First-principles data

Q: What does DD-PBE0 give for an interstitial O2 in amorphous InGaZnO_x (In:Ga:Zn = 2:1:3) (at a site beside a void where it rests at charge 0 as a triplet O2 molecule, with O bonded to Zn at 2.32 Å, and O bonded to Zn at 2.35 Å) (remark: a learned potential made the glass; not checked against measurements, and a related check on crystals missed; one site in one model; includes a lasting rearrangement of the glass)?
A: The effective correlation energy U is 0.06 eV.

Task: estimate the HISS result for an O vacancy near the interface of HfO2/SiO2 on the Si(110) substrate (2.2 Å into the amorphous SiO2 from interface 2, the first interface of SiO2 with HfO2, at a site bonded to 1 Hf + 1 Si) (remark: one site in one model; the same calculation in HSE06 missed its lab check).
Answer: effective correlation energy U (charge +1) 0.53 eV

Q: What does HSE06 give for an interstitial O2 in amorphous InGaZnO_x (In:Ga:Zn = 2:1:1) (at a void-edge site hosting molecular O2 (S = 1) at q = 0, one O coordinated to Zn at 2.49 Å and the other to no metal) (remark: a learned potential made the glass; not checked against measurements, and a related check on crystals missed; one site in one model)?
A: The effective correlation energy U is 0.39 eV.

Q: What does HSE06 give for H interstitial near the amorphous HfO2/amorphous In3GaZn2O8 interface (z = 6.2 Å into a-HfO2 (z = 0 at interface 2), nearest bonded atoms 1 O at q = +1 and 3 Hf at q = -1) (remark: one site in one model; the H stays a proton, with its electrons on the stack's own atoms; a charge may be bound only by the small cell; this method missed its lab check)?
A: The effective correlation energy U (charge 0) is -4.03 eV.

Task: estimate the HSE06 result for O2 as a molecular interstitial in an amorphous oxide with cation composition In:Zn = 2:1 (void-adjacent site whose q = 0 configuration is triplet O2 with neither O metal-bound) (remark: a learned potential made the glass; not checked against measurements, and a related check on crystals missed; one site in one model).
Answer: effective correlation energy U 0.94 eV

Q: What does DD-PBE0 give for a substitutional nitrogen impurity (N_O) in amorphous In-Ga-Zn-O of composition In:Ga:Zn = 3:2:1 (on the oxygen site formerly bound to gallium at 1.91 Å, indium at 2.17 and 2.21 Å and zinc at 2.24 Å) (remark: a learned potential made the glass; not checked against measurements, and a related check on crystals missed; a single hole may be bound too weakly; one site in one model)?
A: The effective correlation energy U is 0.16 eV.

Task: estimate the HISS result for a Si vacancy near the interface of SiO2 on 4H-SiC(11-20) (5.3 Å into the 4H-SiC from interface 2, at a site bonded to 4 C) (remark: one site in one model; the same calculation in HSE06 missed its lab check).
Answer: effective correlation energy U (charge -2) 0.46 eV and effective correlation energy U (charge -3) 0.53 eV

Q: What does HSE06 (relaxed in HSE06) give for an interstitial O2 in amorphous InGaZnO_x (In:Ga:Zn = 1:3:2) (void-adjacent site whose q = 0 configuration is triplet O2 with neither O metal-bound) (remark: a learned potential made the glass; not checked against measurements, and a related check on crystals missed; one site in one model)?
A: The effective correlation energy U is -0.02 eV.

Q: What does HSE06 give for a substitutional nitrogen impurity (N_O) in amorphous In-Ga-Zn-O of composition In:Ga:Zn = 4:2:3 (average over sites) (remark: a learned potential made the glass; not checked against measurements, and a related check on crystals missed; a single hole may be bound too weakly)?
A: The effective correlation energy U is 0.02 eV.

Task: estimate the DD-PBE0 result for N_O in low-density a-InGaZnO4 (4.75 g/cm³) (O site with Ga–O = 1.84 Å and In–O = 2.04, 2.11 Å before defect formation) (remark: a learned potential made the glass; not checked against measurements, and a related check on crystals missed; a single hole may be bound too weakly; one site in one model).
Answer: effective correlation energy U 1.02 eV

Task: estimate the HISS result for the +2 charge state of a peroxide created by self-trapping of holes in a-In-Ga-O (In-to-Ga ratio of 3 to 1) (on atoms up to a few Å from a valence-band-edge O atom initially bound to In (2.05 Å), In (2.14 Å) and In (2.19 Å)) (remark: a learned potential made the glass; not checked against measurements, and a related check on crystals missed; a single hole may be bound too weakly; one site in one model; a lower form of another sort isn't counted).
Answer: effective correlation energy U -1.71 eV

Q: What does HSE06 give for an N vacancy near the interface of Si3N4 on the polar faces of GaN (N-face (000-1) GaN/a-Si3N4 interface 2, site 5.3 Å into the Si3N4, bonded to 3 Si) (remark: one site in one model; includes a wider rearrangement of the stack; the defect moves or rebonds away from this site; this method missed its lab check)?
A: The effective correlation energy U (charge +1) is 1.00 eV and the effective correlation energy U (charge 0) is 0.46 eV.